compound, space group, system, functional, remark, result
silicon-germanium bond oxidation by an aqueous etchant of H2O2 plus HCl in the SiH(GeH3)(OH)-GeH3 cluster used to model SiGe, -, stepwise oxidation by 1 molar preassociated etchant with 3 added explicit waters, r2SCAN-D4/SMD//B3LYP-D4, this method missed its lab check; ωB97M-V's barriers for Ge and SiGe are far above those from measured etch rates, "ΔG‡(25 °C, largest rise from reactants or any earlier minimum) 53.8 kJ/mol; log10(k_Eyring/s⁻¹) per bond at 25 °C with 1 mol/L pre-associated etchant 3.4"
alpha-cristobalite SiO2 (101) surface carrying 4.9 × 10¹⁴ single silanols/cm², -, "band of the O-C stretch of CH3 bonded to O (2 modes per cell) at the reacting site after the step O-H* + SiPh(OMe)3 → O-SiPh(OMe)2* + MeOH, computational cell 1.6 nm² in area", r2SCAN+rVV10, such values missed their lab check in r2SCAN+rVV10; the product may have lower forms, "harmonic vibrational frequency of the band's lowest mode 1079 cm^-1; upper end of the band's harmonic frequency range 1103 cm^-1; harmonic wavenumber ν̃ probed by a surface-normal electric field 1103 cm^-1; infrared absorption wavenumber (harmonic approx., in-plane field) 1087 cm^-1"
gaseous AsF2Br, -, name: bromodifluoroarsine, binary-encounter-Bethe (BEB) theory on G0W0 levels//ωB97X-D3(BJ), not checked against measurements, electron collisional ionisation rate coefficient in a Maxwellian plasma with kT_e = 2 eV 1.5e-16 m³/s; electron collisional ionisation rate coefficient in a Maxwellian plasma with kT_e = 3 eV 1.5e-15 m³/s; electron collisional ionisation rate coefficient in a Maxwellian plasma with kT_e = 5 eV 1.1e-14 m³/s; electron collisional ionisation rate coefficient in a Maxwellian plasma with kT_e = 10 eV 6e-14 m³/s
amorphous gallium zinc oxide with an atomic Ga:Zn ratio of 1:2, -, "O atom (neighbours Ga at 1.86 Å (which has 4 O), Ga at 1.88 Å (4 O), Zn at 2.02 Å (4 O); 3.78 Å from the defect) at an O vacancy (charge 0; the missing O was bonded to 1 Ga and 2 Zn; nearest metals Zn at 1.4 Å, Ga at 1.5 Å, Zn at 2.2 Å, Ga at 3.2 Å and Ga at 3.5 Å)", r2SCAN with half a core hole, such values missed their lab check; a learned potential made the glass, defect-induced shift of the same atom's O K-edge onset -0.09 eV; E_centroid(with defect) − E_centroid(without defect) for the same atom's O K-edge absorption 0.07 eV
a-InGaZnO (In:Ga:Zn = 10:1:1), -, "O atom (bonded to 4 In; 2.72 Å from the defect) at an O vacancy holding one H (charge -1; as H on metal; the missing O was bonded to 4 In; nearest metals In at 2.0 Å, In at 2.5 Å, In at 2.5 Å, Ga at 2.7 Å and In at 3.2 Å)", r²SCAN, "not checked against measurements; a learned potential made the glass; it may ionize in a larger cell; metals trap two of the electrons, and in HSE06 such forms are almost never as stable as charge +1; includes a lasting rearrangement of the glass; without the cell's charged background, about 0.2 eV higher per unit of positive charge; with the core hole its sign may differ", initial-state ΔBE(O 1s) vs. the O mean in the defect-free film 0.44 eV; initial-state O 1s core-level binding energy shift relative to the same atom in the defect-free structure -0.14 eV
reaction AlH3(N(CH3)3)* → AlH2(N(CH3)3)* + H* on Al/Ni-terminated NiAl(110) precovered with 2.4 dmap per nm², -, "1.64 nm² cell, dmap: 1-dimethylamino-2-propoxide", RPBE//rev-vdW-DF2, the layer has a lower arrangement that the search missed; the clean surface's cell may differ in width, ΔE_TS relative to the clean surface (gas-phase reference for both) 0.04 eV
ordered Hf0.5Zr0.5O2, "Pc, #7", "Pt_Hf center, polar orthorhombic phase, Hf and Zr in alternate (001) planes, charge -3, spin 1/2, about C1 symmetry, nucleus: Pt with 3 O at 2.00 to 2.26 Å, 1 Zr at 2.77 Å and 1 Hf at 2.94 Å, part of the defect and with the most spin", r2SCAN on HSE06 geometries, "transition-metal guests' couplings missed their lab check; this charge is never the stable one; the orbital term is left out, and may be large; in a test radical the isotropic part was over 25% off the all-electron value", axial hyperfine parameter b for platinum-195 (defined by A∥ = a + 2b) -186 MHz
orthorhombic Sb2Se3, Pnma, "interstitial Zn, with the pure elements as reservoirs", HSE06, a lower state may be missing; not checked against measurements, formation energy (E_F = E_g/2) -0.36 eV; lowest-formation-energy charge state at midgap 2 e; E_form at the VBM (q = +2) -1.80 eV; E_form at the VBM (q = 0) 0.04 eV